With B3LYP-D4/C-PCM, we obtain for the fifth transition state in the aqueous oxidation of the Cd-Se bond of Cd(OH)(H2O)2-SeH (a cluster model of CdSe) by Br2 (3 further explicit waters, etchant at 1 mol/L, multistep oxidation; at this point: Cd-Se breaks) (remark: the vibrations don't confirm a saddle) a Cd–Se_LG distance (LG: leaving group) of 3.168 Å and an imag. freq. (abs. value) of 17 cm⁻¹.